First-principles data

When S on O's site next to Ti on Hf's site in monoclinic HfO2 [P21/c] (charge -2, spin 1, on the O site with 3 Hf at a mean 2.08 Å, about C1 symmetry, nucleus: Ti with 6 O at 2.16 to 2.31 Å and 1 S at 2.33 Å, part of the defect and with the most spin) is calculated with PBEsol on HSE06 geometries (remark: not checked against measurements), the ⁴⁷Ti quadrupolar coupling constant is -35.6 MHz.
We ran G0W0@ωB97X-D3(BJ)//ωB97X-D3(BJ) on gaseous InMe3(PH3) (name: trimethyl(phosphine)indium) and found that its ionisation energy of occupied level 1, counted from the highest, degenerate levels grouped is 8.8 eV.
We ran PBEsol on HSE06 geometries on a defect pair of oxygen-site chlorine and aluminum-site silicon in α-Al₂O₃ [R3̄c] (charge +1, spin 1/2, about C1 symmetry, nucleus: Cl with 3 Al at 2.12 to 2.23 Å and 1 Si at 2.38 Å, part of the defect, 2.38 Å from the atom with the most spin) (remark: this charge is never the stable one; the isotropic part lacks core polarization; in a test radical the isotropic part was over 25% off the all-electron value) and found that its isotropic part of the ³⁵Cl hyperfine interaction is 65.9 MHz and its axial part b of the chlorine-35 hyperfine interaction (where A∥ = a + 2b) is 10.7 MHz.
We ran DFT (LDA) on cation-codoped polar orthorhombic ZrO₂ containing La (6.25% of cation sites) and Ta (6.25% of cation sites) ((001)-oriented film at -2% epitaxial strain, biaxial, one Zr₂₈La₂Ta₂O₆₄ special quasirandom structure, uniform switching through the Pbcm phase, oxygen ions passing through the cation planes) (remark: not checked against measurements) and found that its polarization reversal barrier is 110.1 meV per formula unit, its ΔE between final and initial polarization states, E_final − E_initial, with dopants kept on their original sites is -0.3 meV per formula unit and its spontaneous polarization Ps (half the switched charge along c) is 68.3 μC cm⁻².
We ran optB86b-vdW on r2SCAN geometries on Ni migration by the vacancy mechanism in Ru2Al3 [I4/mmm] (on Al's site, paired with a vacancy of Al, rich limits set by the pure elements or spontaneous vacancies, ignoring other compounds) (remark: the same calculation in r2SCAN missed its lab check; an upper bound; diffusion in real samples may be far faster) and found that its diffusion activation energy at the equilibrium vacancy concentration under Ru-rich conditions is 2.61 eV and its diffusion activation energy at the equilibrium vacancy concentration under Al-rich conditions is 3.72 eV.
When Ge on In's site next to N on O's site in bixbyite In2O3 [Ia-3] (in its lowest form at each charge) is calculated with DD-r2SCAN (remark: not checked against measurements), the relaxation volume of the defect with charge +3, electron chemical potential at the VBM is 3.7 Å3 and the relaxation volume ΔV_rel of the +3 charge state, Fermi energy at the conduction band edge is 20.8 Å3.
When the reactant complex of the gas-phase protolysis RhCl(PF3)2 + (CH3)3CNH2 → Rh((CH3)3CNH)(PF3)2 + HCl (singlet) is calculated with r2SCAN-D4//ωB97X-D3(BJ) (remark: not checked against measurements), the enthalpy relative to the separated reactants at 298 K is -166.6 kJ mol⁻¹.
We ran r2SCAN+rVV10 on the reaction Br* + H* → HBr(g) (recombinative desorption) at two top atoms that face each other across a trough (Ge-Br and Ge-H) on hydrogen-passivated germanium (110) surface outside the reaction site (in-plane supercell area 1.36 nm²) and found that its zero-point vibrational energy (ZPVE) correction to the reaction energy for forming the separated products is -0.07 eV.